{"compound": "SnIn3Na3O8", "space_group": "R-3m, #166", "method": "r2SCAN + SOC", "valence-band spin splitting Δv [meV]": 0.00, "spin-splitting parameter α of the valence band [eV Å]": 0.00, "conduction-electron spin splitting [meV]": 0.00, "spin-splitting strength α in the conduction band [eV Å]": 0.00}
{"compound": "NbInO4", "space_group": "Cmmm, #65", "method": "r2SCAN + SOC", "valence-band spin splitting Δv [meV]": 0.00, "spin-splitting parameter α of the valence band [eV Å]": 0.00, "conduction-electron spin splitting [meV]": 0.00, "spin-splitting strength α in the conduction band [eV Å]": 0.00}
{"compound": "RaMg2OsH8", "space_group": "P42/mmc", "method": "r2SCAN + SOC", "valence-band spin splitting Δv [meV]": 0.00, "spin-splitting parameter α of the valence band [eV Å]": 0.00, "conduction-electron spin splitting [meV]": 0.00, "spin-splitting strength α in the conduction band [eV Å]": 0.00}
{"compound": "Zn2Na2Si2O7", "space_group": "Ama2, #40", "method": "r2SCAN + SOC", "valence-band spin splitting Δv [meV]": 0.00, "conduction-electron spin splitting [meV]": 0.00}